Computed values

[RPBE//rev-vdW-DF2] F adatom overlayer on N/Ti-terminated TiN(100), A = 1.07 nm² (remark: not checked against measurements; the surface itself rearranges): mean formation energy per adsorbate (14.9 per nm², against F2(g)) = -3.21 eV
[r²SCAN ΔSCF on r²SCAN+rVV10 geometries] amorphous SiO2 after drying, with 1.4 free OH/nm² and exposed, strained Si centers, Cl atom (bonded to Si of the surface) of reacted HfCl4 (split into Cl3Hf (on O) and Cl (on Si)), adsorbed at a surface density of 0.69 × 10¹⁴ per cm² (remark: its lab check passed, but had no case like this; one small patch, and a learned potential made the glass; the surface is metastable, as it has a lower form; other products may be lower): core-level Cl 2p3/2 binding energy (from the vacuum level of the adsorbate-free surface, calibrated to one measured line) = 206.00 eV
[DFT (r2SCAN)] amorphous indium gallium zinc oxide with an atomic ratio of In:Ga:Zn = 2:1:2, Zn atom (bonded to 5 O at 2.00 to 2.33 Å), defect-free quenched configuration #4 (remark: such values missed their lab check; a learned potential made the glass): quadrupole coupling C_Q of ⁶⁷Zn = -18.6 MHz, field-gradient asymmetry η = 0.34
[transition-state theory on RPBE] single Ru adatom on Co(0001) with Ge in a quarter of its top layer (remark: not checked against measurements; functionals disagree on its spin; the added element's arrangement is assumed): rate per path of hopping in the easiest direction (25 °C) = 4.4e+08 s⁻¹, rate per path of hopping in the easiest direction (100 °C) = 2.2e+09 s⁻¹, rate per path of hopping in the easiest direction (250 °C) = 1.3e+10 s⁻¹, rate per path of hopping in the easiest direction (400 °C) = 3.7e+10 s⁻¹
[DFT (PBEsol)] titanium-doped Hf0.5Zr0.5O2 in the polar Pca2_1 phase, Ti on 18.8% of cation sites, σ = 0, single SQS configuration, Hf13Zr13Ti6O64 (remark: not checked against measurements; uncertain, as one strain is very soft): Hill bulk modulus = 151 GPa, Hill shear modulus = 93 GPa
[harmonic transition-state theory on optB88-vdW//rev-vdW-DF2] CH2C(CH)N(ads) → CHC(CH)N(ads) + H(ads) on Si-terminated CoSi2(111) (remark: the same calculation in rev-vdW-DF2 missed its lab check on barriers): log10 of the forward rate constant in s⁻¹ (200 °C) = 2.4, log10 of the forward rate constant in s⁻¹ (300 °C) = 4.3, log10 of the forward rate constant in s⁻¹ (400 °C) = 5.7, log10 of the backward rate constant in s⁻¹ (300 °C, per site at unit coverages) = 8.7
[harmonic transition-state theory on rev-vdW-DF2] NH3* → NH2* + H* on EtCp-precovered Ir(111) (1.2 EtCp/nm²), A = 1.61 nm² (remark: this method missed its lab check on clean surfaces' barriers; any barrier to entering the layer is left out): log10 of the reaction probability per collision from the gas (300 °C, if the layer doesn't block it) = -3.5
[rev-vdW-DF2//r²SCAN+rVV10] bare (110) face of molybdenum, reaction Mo(CO)6 → Mo(CO)6* (between the inhibitors) at a full inhibitor layer of trimethylamine (bound by NMe3 → C3H8N* + ½ H2; 3.3 per nm²), supercell area of 1.54 nm² (remark: not checked against measurements; the top may be a constrained point on the way into the layer): transition-state energy (relative to the separated reactants) = -0.05 eV
[DFT (r2SCAN)] gadolinium–cerium co-doped tetragonal HfO2 (P42/nmc), on 6.25% and 3.12% of cation sites respectively, with 1.56% of O sites vacant as compensation, σ = 0, single SQS configuration, Hf29Gd2CeO63 (remark: not checked against measurements; the tetragonal cell has distorted in this method; 4f levels left out): calculated band gap (counting any defect levels) = 2.3 eV
[r²SCAN+rVV10] isolated slab with 3 metal-atom layers built from bulk antipolar Pbca HfO2 in the (011) orientation, orientation given in the axes of a 10.0 × 5.2 × 5.0 Å cell, both faces clean (remark: not checked against measurements; the film left that phase as it relaxed, and what it became depends on the search): spacing between cation layers 1 and 2 (counted from the surface, mean of both faces) = 1.566 Å
[DFT (r2SCAN)] hafnium zirconate (Pc, monoclinic), H–H defect pair (H(i)–H(i)), polar orthorhombic phase, Hf and Zr in alternate (001) planes, charge -2, atom: O with 2 Hf at 2.05 to 2.44 Å, 2 Zr at 2.09 to 2.33 Å and 2 O at 2.45 to 2.50 Å, 2.2 Å from the defect: Bader charge of O (ground state) = -1.31 e, change in the Bader charge of O (from the perfect crystal) = 0.01 e
[r²SCAN+rVV10//rev-vdW-DF2] reaction Ni(CH2CCH2)(Cp)* → Ni(Cp)* + CH2CCH2* on Ni-terminated δ-Ni2Si(100) (axes b < a < c) (remark: this method puts whole depositions too far uphill): reaction energy (each species adsorbed separately) = -0.08 eV
[a collision-limit estimate on ωB97M-V//PBE0-D3(BJ)] gas-phase reaction Re(CF3)(CO)5 → Re(CO)5 + CF3 (remark: not checked against measurements): log10 of an upper bound on the high-pressure rate constant in s⁻¹ (200 °C) = -14.0, log10 of an upper bound on the high-pressure rate constant in s⁻¹ (300 °C) = -8.3, log10 of an upper bound on the high-pressure rate constant in s⁻¹ (400 °C) = -4.3
[rev-vdW-DF2//r²SCAN+rVV10] Pt(111) bearing 3.7 terrace Cl per nm², etch step *PtCl2 + *Cl → PtCl3(g) (the Pt is an adatom, and takes Cl from the terrace), cell area 1.07 nm² (remark: not checked against measurements; its electronic state is in doubt): reaction energy (to the adsorbed products, before desorption) = -0.14 eV, reaction energy (to the adsorbed product in its lowest form found) = -0.21 eV
[r²SCAN+rVV10] layered hexagonal (held flat) Ga0.75Sc0.25N with Y on 2.08% of the cation sites, stress-free, one quasi-random Ga35Sc12YN48 cell: effective coordination number of Ga = 3.9, mean bond length of Ga = 1.990 Å, effective coordination number of Sc = 4.6, mean bond length of Sc = 2.120 Å, effective coordination number of Y = 4.7, mean bond length of Y = 2.223 Å
[r²SCAN+rVV10//rev-vdW-DF2] Ta(NH2)Cp adsorbed on N-terminated ε-TaN(10-11) (remark: the same calculation in rev-vdW-DF2 missed its lab check): formation energy (against Ta(s), CH4(g), NH3(g) and H2(g)) = 2.84 eV